First-principles data

Compound & System & Theory & Remark & Quadrupole coupling C_Q of ¹⁷O [MHz] \\
\hline
amorphous InGaZnO4 quenched at 270 K/ps & O atom (bonded to 2 In and 1 Ga; to 2 In, 1 Ga and 1 Zn without the defect; 3.28 Å from the defect) at interstitial H (charge -1; as a hydroxyl; nearest metals Zn at 2.6 Å, Zn at 2.7 Å, Zn at 2.8 Å, In at 2.9 Å and In at 3.3 Å) & HSE06 on r²SCAN geometries & such values missed their lab check; a learned potential made the glass; metals trap two of the electrons, and in HSE06 such forms are almost never as stable as charge +1; includes a lasting rearrangement of the glass & 3.28 \\